Compound  Case  Functional  Remark  Core-level O 1s binding-energy shift (relative to its element's mean in the defect-free film) [eV]
amorphous Ga-Zn oxide (Ga:Zn = 1:1)  O atom (of a hydroxyl; neighbours Ga at 1.91 Å (which has 5 O), Zn at 1.97 Å (3 O); H at 0.970 Å; 0.97 Å from the defect) at interstitial H (charge -1; as a hydroxyl; nearest metals Ga at 2.4 Å, Zn at 2.4 Å, Zn at 2.7 Å, Zn at 3.1 Å and Zn at 3.2 Å)  r2SCAN ΔSCF  a learned potential made the glass; metals trap two of the electrons, and in HSE06 such forms are almost never as stable as charge +1; includes a lasting rearrangement of the glass; without the cell's charged background, about 0.2 eV higher per unit of positive charge  1.19